Computed values

compound  space group  system  method  result  experiment
ScInN2  C2/m, #12  -  SevenNet-0 (machine-learned potential)  lowest optical phonon at the zone centre (negative if imaginary) 119.7 cm⁻¹  -
β-CuCl  -  +1% [1-100] uniaxial strain  DFT-PBE  lowest optical phonon at the zone centre (negative if imaginary) 34.57 cm⁻¹  -
CdHgZnTe3  P3m1, #156  -  PET-OMat-S (machine-learned potential)  lowest optical phonon at the zone centre (negative if imaginary) 22.85 cm⁻¹  -
SnGeO4  Cmmm, #65  +0.75% [010] uniaxial strain  PET-MAD-S 1.6 (machine-learned potential)  lowest optical phonon at the zone centre (negative if imaginary) 138.2 cm⁻¹  -
3R-MoS2  -  at 1.5 gigapascals  PET-OMat-S+D3(BJ) (machine-learned potential)  lowest optical phonon at the zone centre (negative if imaginary) 286.6 cm⁻¹  -
Sc3YGaN5  R3m, #160  -  DFT-PBE  lowest optical phonon at the zone centre (negative if imaginary) 79.34 cm⁻¹  -
TiAl  P-6m2  -  EAM (force field)  lowest optical phonon at the zone centre (negative if imaginary) 87.20 cm⁻¹  -
MoSeTe  P-6m2  +1.2% biaxial strain in the (0001) plane  rev-vdW-DF2  lowest optical phonon at the zone centre (negative if imaginary) 25.47 cm⁻¹  -
Hf2GeSiO8  I-4, #82  -  SevenNet-l3i5+D3(BJ) (machine-learned potential)  lowest optical phonon at the zone centre (negative if imaginary) 132.7 cm⁻¹  -
SiGe  P3m1, #156  biaxially strained by +3.6% in the (0001) plane  DFT-PBEsol  lowest optical phonon at the zone centre (negative if imaginary) 63.42 cm⁻¹  -
MgZnCo4O8  F-43m, #216  -  SevenNet-0+D3(BJ) (machine-learned potential)  lowest optical phonon at the zone centre (negative if imaginary) 147.3 cm⁻¹  -
LiCdF3  Pm-3m, #221  -  DFT-r2SCAN  lowest optical phonon at the zone centre (negative if imaginary) -68.43 cm⁻¹; mean electronic relative permittivity 2.950; long-wavelength refractive index (mean over directions) 1.718; birefringence (extraordinary less ordinary index) 0.000  -
Mg3ZrHf2O9  P4/mmm  -  SevenNet-0 (machine-learned potential)  lowest optical phonon at the zone centre (negative if imaginary) -239.1 cm⁻¹  -
In5GaP6  P3m1, #156  -  PET-OMat-S+D3(BJ) (machine-learned potential)  lowest optical phonon at the zone centre (negative if imaginary) 33.29 cm⁻¹  -
LaF3  P-3m1, #164  at 12 gigapascals  DFT-PBEsol  lowest optical phonon at the zone centre (negative if imaginary) 72.05 cm⁻¹  -
TbY2O4Cl  P4/mmm  -  SevenNet-0 (machine-learned potential)  lowest optical phonon at the zone centre (negative if imaginary) -74.44 cm⁻¹  -
rhombohedral BiAlO3  R3c  -  DFT-PBE  lowest optical phonon at the zone centre (negative if imaginary) 77.06 cm⁻¹  -
BiSbSe2Te  -  sheet, +1% biaxial strain in its plane  MACE-MPA-0 (machine-learned potential)  lowest optical phonon at the zone centre (negative if imaginary) 42.89 cm⁻¹  -
TiO2-II  -  -  DFT-PBEsol  lowest optical phonon at the zone centre (negative if imaginary) 147.0 cm⁻¹; mean electronic relative permittivity 7.510; long-wavelength refractive index (mean over directions) 2.740  TiO2 (anatase, I41/amd): refractive index = 2.55 (visible); TiO2 (rutile, P42/mnm): electronic permittivity = 7 (single crystal, direction not clearly stated)
wurtzite MgO  P63mc  -  PBEsol+U  lowest optical phonon at the zone centre (negative if imaginary) 192.3 cm⁻¹  -
TiVO4  P21/m, #11  -  MACE-MPA-0+D3(BJ) (machine-learned potential)  lowest optical phonon at the zone centre (negative if imaginary) 21.10 cm⁻¹  -
Sn3SiO8  C2, #5  -  DFT-PBEsol  lowest optical phonon at the zone centre (negative if imaginary) 65.94 cm⁻¹  -
Sn3SeTe2  P-3m1, #164  biaxially strained by -2.25% in the (0001) plane, cell otherwise fixed  PET-OMAD-S (machine-learned potential)  lowest optical phonon at the zone centre (negative if imaginary) 54.87 cm⁻¹  -
L12 AlFe3  Pm-3m, #221  -  DFT-r2SCAN  lowest optical phonon at the zone centre (negative if imaginary) 244.8 cm⁻¹  -